Crystal	Symmetry	Case	Theory	Remark	Result
Ru$_{2}$GdB$_{2}$	Fddd, No. 70	-	optPBE-vdW	-	mean density of states in a window of roughly ±0.2 eV centred on E$_{F}$ 0.384 states/eV per atom; electron spin polarization in an energy window around E$_{F}$ 7.06 %; maximum atom-resolved spin moment 6.761 μ_B
(1 0 0)-oriented In$_{3}$MgBa surface	I$\bar{4}$m2, No. 119	9.5 Å film	vdW-DF-C09	-	mean density of states in a window of roughly ±0.2 eV centred on E$_{F}$ 0.459 states/eV per atom
MnRuNiAl	F-43m	(110) surface, 6.2 Å film	HSE06 hybrid DFT	-	mean density of states in a window of roughly ±0.2 eV centred on E$_{F}$ 0.294 states/eV per atom; electron spin polarization in an energy window around E$_{F}$ 10.40 %; maximum atom-resolved spin moment 4.239 μ_B
(1 1 0)-oriented AlZn surface	P4/mmm, No. 123	7.9 Å film	r2SCAN meta-GGA	doubtful	mean density of states in a window of roughly ±0.2 eV centred on E$_{F}$ 0.313 states/eV per atom
MgNbCo2	P4/mmm	(110) surface, 4.3 Å film	r2SCAN meta-GGA	-	mean density of states in a window of roughly ±0.2 eV centred on E$_{F}$ 0.734 states/eV per atom; electron spin polarization in an energy window around E$_{F}$ -6.80 %; maximum atom-resolved spin moment 0.939 μ_B
Sn$_{3}$NiRu$_{2}$Sc$_{3}$	-	(10$\bar{1}$0)-oriented slab, about 13 Å thick (on the ordered crystal's own axes)	HISS+SOC	-	mean density of states in a window of roughly ±0.2 eV centred on E$_{F}$ 0.583 states/eV per atom
(1 1 1)-oriented UGe$_{3}$ surface	Pm$\bar{3}$m, No. 221	4.8 Å film	r2SCAN meta-GGA	-	mean density of states in a window of roughly ±0.2 eV centred on E$_{F}$ 1.717 states/eV per atom
(10$\bar{1}$1)-oriented Au$_{3}$Pt$_{2}$ surface	R$\bar{3}$m, No. 166	9.8 Å film	r2SCAN meta-GGA	-	mean density of states in a window of roughly ±0.2 eV centred on E$_{F}$ 0.625 states/eV per atom